Simulation summary

Q: What does HSE06 on r2SCAN geometries give for an O atom (bonded to 4 In; 3.62 Å from the defect) at an O vacancy holding one H (charge +1; as H on metal; the missing O was bonded to 2 In and 1 Zn; nearest metals Zn at 1.8 Å, In at 2.1 Å, In at 2.6 Å, In at 3.7 Å and Zn at 3.8 Å) in non-crystalline In-Zn oxide of metal composition In:Zn = 2:1 (remark: such values missed their lab check; a learned potential made the glass; includes a lasting rearrangement of the glass)?
A: The ¹⁷O NMR quadrupolar coupling parameter C_Q is -1.58 MHz.

Q: What does DFT (r2SCAN) give for beryllium interstitial in amorphous MoN (largest-void insertion with ionic relaxation, mean of the per-site values) (remark: a learned potential made the glass)?
A: The local magnetic moment of Be in the relaxed position is 0 Bohr magnetons and the d_min(Be–X) at rest, X = any neighbouring atom is 1.67 Å.

Q: What does r2SCAN+rVV10 give for the band of the in-plane vibration of H bonded to three Mo (mixed with the up-and-down vibration of H bonded to three Mo; the higher in wavenumber of 2 such; one mode per cell) at the reacting site before the step OMe* + H* → MeOH (earlier: MeOH dissociates at a bond to H) on bare molybdenum (110) substrate (slab model with a cell area of 1.1 nm²) (remark: such values missed their lab check in r2SCAN+rVV10)?
A: The harmonic frequency is 843 1/cm and the harmonic wavenumber with deuterium substituted for hydrogen is 598 1/cm.

Task: estimate the HISS result for missing O atom with S added, near the boundary of amorphous Al₂O₃ on amorphous InGaZnO₄ (0.2 angstroms inside the InGaZnO₄ (amorphous) from interface 1) (remark: one site in one model; a lower structure may be missing; the passivant doesn't stay bonded at the defect; includes a wider rearrangement of the stack; an unsure charge correction; its depth differs with its charge; not checked against measurements).
Answer: binding energy of S relative to a free S atom (positive if bound), Fermi level at the VBM of amorphous InGaZnO₄ 12.58 eV and binding energy of S relative to a free S atom (positive if bound), Fermi level at midgap of amorphous InGaZnO₄ 5.48 eV

Task: estimate the DD-PBE0 on HSE06 geometries result for Nb on Hf's site next to interstitial F in monoclinic HfO2 (space group P21/c) (charge -2, spin 1, about C1 symmetry).
Answer: sum of F atomic spin populations 0.01 electrons, sum of Hf atomic spin populations 0.10 electrons, sum of Nb atomic spin populations 1.47 electrons and sum of O atomic spin populations 0.42 electrons

Task: estimate the G0W0@ωB97X-D3(BJ)//ωB97X-D3(BJ) result for gaseous GeMe3(OH) (name: hydroxytrimethylgermane) (remark: not checked against measurements).
Answer: binding energy of occupied level 10 counted down from the HOMO, degenerate levels counted once 22.2 eV, binding energy of occupied level 11 counted down from the HOMO, degenerate levels counted once 23.1 eV and binding energy of occupied level 12 counted down from the HOMO, degenerate levels counted once 30.1 eV

Q: What does DFT (r2SCAN) give for Al on Zr's site next to Y on Zr's site in HfZrO4 (space group Pc) (polar orthorhombic phase, Hf and Zr in alternate (001) planes, charge 0) (remark: such values missed their lab check)?
A: The defect-induced change in the 1s binding energy of one oxygen atom 1.1 Å from the center of the defect (initial-state model, relative to the perfect crystal) is 2.41 eV, the initial-state O 1s core-level binding-energy shift relative to the perfect crystal (single atom 1.8 Å from the defect center, lower value of the 2 inequivalent sites at that distance) is -0.10 eV, the initial-state chemical shift of the oxygen 1s binding energy, referenced to the perfect lattice, for the atom with the higher value of 2 distinct kinds lying 1.8 Å from the centre of the defect is 2.56 eV, the defect-induced change in the 1s binding energy of one oxygen atom 2.6 Å from the center of the defect (initial-state model, relative to the perfect crystal) is -0.23 eV, the defect-induced change in the 1s binding energy of one oxygen atom 2.8 Å from the center of the defect (initial-state model, relative to the perfect crystal) is -0.19 eV and the initial-state chemical shift of the oxygen 1s binding energy, referenced to the perfect host, for the atom with the 3rd highest value among 3 distinct kinds located 2.9 Å from the centre of the defect is -0.25 eV.

Task: estimate the r2SCAN+rVV10 result for the reaction F* + H* → HF(g) (recombinative desorption) at the two atoms of one dimer (Si-F and Si-H) on 3C-SiC(001)-2×1 with the rest of the surface covered by H (1.52 nm² simulation cell) (remark: this method missed its lab check on barriers; no saddle was found).
Answer: activation energy 4.41 eV

Q: What does transition-state theory on RPBE//r2SCAN+rVV10 give for the reaction F* + H* → HF(g) (recombinative desorption) at the two atoms of one dimer (C-F and C-H) on diamond(001)-2x1, H-covered except at the site (1.01 nm² simulation cell) (remark: r2SCAN+rVV10 missed its lab check on barriers)?
A: The lg(k/s⁻¹) at 700 °C is 0.1, the lg(k/s⁻¹) at 900 °C is 2.7 and the lg(k/s⁻¹) at 1100 °C is 4.5.

Q: What does r2SCAN with HSE06 band edges give for a Cd dopant on a Nb site in ferroelectric LiNbO₃ (at the chemical-potential limit giving the lowest formation energy, Δμ(Cd) = -1.44 eV, Δμ(Nb) = -7.72 eV (elemental references)) (remark: not checked against measurements)?
A: The formation energy at the VBM for charge state +3 is 1.62 eV, the formation energy at the VBM for charge state +2 is 2.59 eV, the formation energy at the VBM for charge state +1 is 3.75 eV, the formation energy at the VBM for charge state 0 is 5.58 eV, the formation energy at the VBM for charge state -1 is 6.82 eV and the formation energy at the VBM for charge state -3 is 9.91 eV.

Task: estimate the rev-vdW-DF2 result for a single rhodium solute atom on a substitutional site 4.1 Å below the (111) surface of copper (remark: this method missed its lab check on pure metals).
Answer: substitutional formation energy E_form (Rh supplied by solid rhodium, Cu removed to solid copper) -0.06 eV

Task: estimate the r2SCAN+rVV10 result for calcium- and hafnium-codoped wurtzite Al₀.₆₇Sc₀.₃₃N, with 8.33% and 8.33% of cation sites occupied, respectively (stress-free, Al₂₄Sc₁₆Hf₄Ca₄N₄₈ SQS supercell, one configuration).
Answer: average first-shell bond length of Ca 2.284 Å